pre-reactive complex for MoOF4 + cyclo-(NHSiH2NHSiH2) → MoO(NHSiH2NHSiH2F)F3 (gas phase), singlet; second reactant: a molecular model of a silazane ring of two Si; surface modeled: silicon nitride by ωB97X-D3(BJ) -> Mo-F internuclear distance for the bond broken in going from reactants to products 1.86 Å, bond order (Mayer) of the Mo–F bond broken on going from reactants to products 0.89, Si-N internuclear distance for the bond broken in going from reactants to products 1.79 Å, bond order (Mayer) of the Si–N bond broken on going from reactants to products 0.90, separation of the molybdenum and nitrogen atoms between which the reaction forms a bond 2.39 Å, Mayer bond order of the Mo–N bond formed in the reaction 0.38
gas-phase abstraction reaction of MoOF4 with SiCl3 to give MoOF3 and SiCl3F by ωB97X-D3(BJ) -> bond length r(Mo–F) (reactant 1, reacting bond) 1.84 Å, Mo-F Mayer BO (reacting bond, reactant 1) 0.90, Hirshfeld partial charge on the Mo atom of the first reactant 1.13 e
gaseous MoFCl2, name: dichlorofluoromolybdenum by ωB97X-D3(BJ) -> Mo-F internuclear distance 1.846 Å, distance from the molybdenum centre to a ligand chlorine atom 2.243 Å, angle Cl-Mo-Cl 119 degrees, θ_Cl-Mo-F 121 degrees
gaseous MoF2Cl3, name: trichlorodifluoromolybdenum by ωB97X-D3(BJ) -> distance from the molybdenum centre to a ligand fluorine atom 1.800 Å, min. Mo-Cl distance (centre to ligand) 2.207 Å, longest center-to-ligand Mo–Cl distance 2.283 Å, Cl-Mo-Cl bond angle (min.) 92 degrees, largest ∠Cl–Mo–Cl 176 degrees, smallest Cl–Mo–F bond angle 89 degrees
gaseous MoFCl4⁻, triplet, anion of: tetrachlorofluoromolybdenum by ωB97X-D3(BJ) -> Mo-F internuclear distance 1.851 Å, min. Mo-Cl distance (centre to ligand) 2.268 Å, longest center-to-ligand Mo–Cl distance 2.385 Å, Cl-Mo-Cl bond angle (min.) 91 degrees, largest ∠Cl–Mo–Cl 177 degrees, smallest Cl–Mo–F bond angle 88 degrees
TS of the ligand exchange MoF6(g) + AlH3(g) → MoHF5(g) + AlH2F(g), singlet path, step 1 of 2 by ωB97X-D3(BJ) -> Mo-F internuclear distance for the bond broken in going from reactants to products 1.92 Å, bond order (Mayer) of the Mo–F bond broken on going from reactants to products 0.60, Al-H internuclear distance for the bond broken in going from reactants to products 1.60 Å, bond order (Mayer) of the Al–H bond broken on going from reactants to products 0.86, separation of the molybdenum and hydrogen atoms between which the reaction forms a bond 3.01 Å, Mayer bond order of the Mo–H bond formed in the reaction 0.11
gas-phase proton-transfer reaction MoF6 + HCl → MoClF5 + HF by ωB97X-D3(BJ) -> bond length r(Mo–F) (reactant 1, reacting bond) 1.82 Å, Mo-F Mayer BO (reacting bond, reactant 1) 0.97, Hirshfeld partial charge on the Mo atom of the first reactant 1.15 e, length of the hydrogen–chlorine bond that reacts in the second reactant 1.28 Å, Mayer bond index for the H-Cl bond that reacts in the second reactant 0.99
transition state of the gas-phase reaction MoOF4 + Si(OH)2(OSiH3)2 → MoO(OSi(OH)(OSiH3)2)F3 + HF, singlet path; second reactant: a molecular model of a geminal silanol; surface modeled: silica by ωB97X-V -> bond-breaking Mo···F distance 2.17 Å, Mayer bond order of the breaking Mo–F bond 0.45, bond-breaking H···O distance 1.17 Å, Mayer bond order of the breaking H–O bond 0.48, bond-forming Mo···O distance 2.04 Å, Mayer bond index for the forming Mo-O bond 0.64
gaseous MoFCl4⁺, singlet, cation of: tetrachlorofluoromolybdenum by ωB97X-D3(BJ) -> Mo-F internuclear distance 1.826 Å, min. Mo-Cl distance (centre to ligand) 2.164 Å, longest center-to-ligand Mo–Cl distance 2.201 Å, Cl-Mo-Cl bond angle (min.) 92 degrees, largest ∠Cl–Mo–Cl 120 degrees, smallest Cl–Mo–F bond angle 88 degrees
gas-phase reaction MoOF4 + Si(O)(OSiH3)2 → MoO(OSiF(OSiH3)2)F3, second reactant: a molecular model of a silanone, which is an Si=O; surface modeled: silica by ωB97X-D3(BJ) (remark: the new group bends back onto the metal, which a surface may not allow) -> Mo···F distance for the cleaved bond in the product 4.41 Å, Mayer bond order of the broken Mo-F bond in the product 0.00, d(Mo–O) of the new bond in the product 1.85 Å, Mo–O Mayer bond order in the product (new bond) 0.95, d(Si–F) of the new bond in the product 1.58 Å, Si–F Mayer bond order in the product (new bond) 1.23
TS of the ligand exchange MoF5(g) + SiH2Cl2(g) → MoClF4(g) + SiH2ClF(g), doublet path by ωB97X-D3(BJ) -> bond-breaking Mo···F distance 2.09 Å, Mayer bond order of the breaking Mo–F bond 0.35, bond-breaking Si···Cl distance 2.43 Å, Mayer bond order of the breaking Si–Cl bond 0.54, bond-forming Mo···Cl distance 2.41 Å, Mayer bond index for the forming Mo-Cl bond 0.73
prereaction complex for the ligand exchange MoOF4(g) + AlCl3(g) → MoOClF3(g) + AlCl2F(g), singlet by ωB97X-D3(BJ) -> Mo-F internuclear distance for the bond broken in going from reactants to products 1.97 Å, bond order (Mayer) of the Mo–F bond broken on going from reactants to products 0.49, Al-Cl internuclear distance for the bond broken in going from reactants to products 2.10 Å, bond order (Mayer) of the Al–Cl bond broken on going from reactants to products 1.14, separation of the molybdenum and chlorine atoms between which the reaction forms a bond 3.83 Å, Mayer bond order of the Mo–Cl bond formed in the reaction 0.05
the transition state of the gas-phase protolysis MoF6 + HI → MoF5I + HF, singlet path by ωB97X-D3(BJ) -> bond-breaking Mo···F distance 2.03 Å, Mayer bond order of the breaking Mo–F bond 0.59, bond-breaking H···I distance 1.75 Å, Mayer bond order of the breaking H–I bond 0.67, bond-forming Mo···I distance 3.01 Å, Mayer bond index for the forming Mo-I bond 0.76
reactant complex of the gas-phase ligand exchange MoOF4 + SiH3N(CH3)2 → MoO(N(CH3)2)F3 + SiH3F, singlet by ωB97X-D3(BJ) -> Mo-F internuclear distance for the bond broken in going from reactants to products 1.86 Å, bond order (Mayer) of the Mo–F bond broken on going from reactants to products 0.86, Si-N internuclear distance for the bond broken in going from reactants to products 1.78 Å, bond order (Mayer) of the Si–N bond broken on going from reactants to products 0.89, separation of the molybdenum and nitrogen atoms between which the reaction forms a bond 2.47 Å, Mayer bond order of the Mo–N bond formed in the reaction 0.31
the transition state of the gas-phase ligand exchange MoO2F2 + SiH2Cl2 → MoO2ClF + SiH2ClF, singlet path by ωB97X-D3(BJ) -> bond-breaking Mo···F distance 2.17 Å, Mayer bond order of the breaking Mo–F bond 0.28, bond-breaking Si···Cl distance 2.38 Å, Mayer bond order of the breaking Si–Cl bond 0.56, bond-forming Mo···Cl distance 2.41 Å, Mayer bond index for the forming Mo-Cl bond 0.67
the gas-phase ligand exchange MoF6 + Al(CH3)2Cl → MoClF5 + Al(CH3)2F by ωB97X-D3(BJ) -> bond length r(Mo–F) (reactant 1, reacting bond) 1.82 Å, Mo-F Mayer BO (reacting bond, reactant 1) 0.97, Hirshfeld partial charge on the Mo atom of the first reactant 1.15 e, length of the aluminum–chlorine bond that reacts in the second reactant 2.11 Å, Mayer bond index for the Al-Cl bond that reacts in the second reactant 1.14, charge on the aluminum centre in the second reactant by Hirshfeld partitioning 0.58 e